According to r²SCAN+rVV10, from the optical spectrum, Nb5Se4 (I4/m) has a free-carrier plasma energy of 3.17 eV. According to DFT (r2SCAN), TaC (P63/mmc) has a density of 14.46 g/cm^3, an energy relative to competing phases of 9 meV atom⁻¹, a cohesive energy of the solid of 8.46 eV per atom and a DOS at the Fermi level of 0.17 per eV per atom. In the lab, TaC (Fm-3m) shows a cohesive energy of 391 kcal/mol. In the lab, TaC (cubic, Fm-3m) shows a density of 14.5 g/cm³ (293 K). At the r²SCAN+rVV10 level, AgAlS2 (R-3m) shows a density of 4.26 g/cm^3 and a cohesive energy of the solid of 4.12 eV per atom. Experiment gives AgAlS2 (chalcopyrite, I-42d) a density of 3.94 g/cm³. According to DFT (PBEsol), Tm2NiPd3Pb2 (Pn-3m) (remark: 4f moments left out) has a magnetization M of 0.00 μ_B/atom. According to Boltzmann transport at a constant relaxation time (r²SCAN's bands fitted to HSE06's, with spin-orbit coupling), cubic double perovskite Ba2MgWO6 (temperature: 600, bands: hse06, doping: 21) has a thermopower at 600 K for hole doping of 10²¹ cm⁻³ within the constant scattering time approximation of 232 μV K⁻¹, a conductivity effective mass m*_c at 600 K for a hole concentration of 10²¹ cm⁻³ of 2.35 m_0, a p-type Fermi surface complexity factor N_v*K* (10²¹ cm⁻³, 600 K) of 4.4, a p-type PF_max (600 K, τ = 10 fs) of 64.6 μW/(cm K²), a doping-optimized p-type power factor along the most favorable axis at 600 K for a 10 fs scattering time of 64.6 μW/(cm K²) and a best-to-worst-axis S²σ ratio at 600 K, at the hole concentration that maximizes the best-axis S²σ of 1.0. At the a switching path (energies and Berry phases in r²SCAN) level, KHTeO3 (P21) shows an intrinsic coercive field of 10.5 MV/cm. At the r²SCAN+U level, Cs2MgMnCl6 (Fm-3m) shows a magnetization M of 0.00 μ_B/atom. At the r²SCAN+rVV10 level, Ba2CrS2Br2 (I4/mmm) shows a formation energy per atom of -2.06 eV per atom. According to DFT (r2SCAN), TcAl (P4/mmm) has a magnetization M of 0.00 μ_B/atom. At the hybrid DFT (HSE06) level, Sr(OH)F (Pmn21) shows a theoretical smallest direct band-gap energy E_g,dir of 6.45 eV. According to r²SCAN, for the best-conducting or the mean polarisation, LuY2C6 (I4/mmm) has a lowest plasmon energy ħω_p (highest-conductivity or averaged polarization) of 3.10 eV. At the DFT (r2SCAN) level, Ta3O6N (Cc) shows a cell volume per atom of 11.9 Å3/atom. At the r²SCAN+rVV10 level, Pb(SCN)Cl (Pnma) shows a formation energy per atom of -0.41 eV per atom. According to DFT (PBEsol), Ca2TaWN4 (P-6m2) has an electron-phonon-coupling-weighted log-average phonon energy of 27.7 meV, an intrinsic London penetration depth of 93 nm, a clean-limit coherence length of 36 nm, a superconducting gap anisotropy on the Fermi surface of 96 % and a product λ⟨ω²⟩ of EPC constant and mean square phonon frequency of 1033 meV². At the r²SCAN+rVV10 level, Na3LiF2 (R-3m) shows a width of the hyperbolic energy window of 2.54 eV, a C* (CIE L*C*h) of 3, a perceptual lightness L* of 86, an a* (redness/greenness) of 1, a CIELAB yellow-blue coordinate b* of -2 and a smallest principal plasma frequency ħω_p of 0.69 eV. At the DFT (r2SCAN) level, Lu2WO3F6 (P3c1) shows a density of 5.62 g/cm^3, an energy relative to competing phases of 81 meV atom⁻¹ and a cohesive energy of the solid of 6.15 eV per atom. At the r²SCAN, averaged at 300 K level, Pb2InNb3O10 (Pmc21) shows an average effective mass of holes of 5.22 m_0. At the r²SCAN, averaged at 300 K level, Si10O19 (P1) shows an average effective mass of holes of 0.88 m_0. According to DFT (r2SCAN), UO2(SO4) (P4122) has a formation energy per atom of -2.32 eV per atom. Experiment gives UO2(SO4) (phase not stated) a formation enthalpy of -1888 kJ/mol (298 K). According to r²SCAN with independent particles and r²SCAN's gap, at long wavelengths, BaInAsO (Cmc21) (gap: own, wavelength: 589, thickness: 500) has a static refractive index in the independent-particle approximation of 2.68 and a long-wavelength birefringence in the independent-particle approximation of 0.531. At the phonons alone in PBEsol, at 300 K level, HfCu2 (I4/mmm) shows an electron MFP at 300 K of 6.9 nm. At the r²SCAN+rVV10 level, PbPtF4 (I4/mcm) shows a magnetization M of 0.00 μ_B/atom. According to DFT (r2SCAN), Ho2CrO6 (C2/c) has a fully quasi-harmonic mean linear thermal expansivity at T = 300 K computed with r2SCAN of 13.5 10⁻⁶/K and a degree of cancellation of the positive thermal expansivity contribution by negative-γ phonon modes at T = 300 K (r2SCAN meta-GGA) of 0.0 %. According to PBEsol, with HSE06's band energies, BaZnO2 (P3121) (carriers: electrons) has an electron mobility μ_e along the most favorable axis, from full electron–phonon matrix elements of 72 cm2/V·s, an ab-plane electron mobility μ_e for tetragonal, trigonal or hexagonal symmetry of 61 cm2/V·s, a c-axis electron mobility (tetragonal, trigonal or hexagonal) of 72 cm2/V·s, an electron weighted mobility μ_w (mobility × DOS mass^(3/2)) of 16 cm2/V·s, an electron transport lifetime τ_tr of 15 fs and a magnitude of the Seebeck coefficient at an electron concentration of 10¹⁸ cm⁻³ in that model of 330 μV K⁻¹.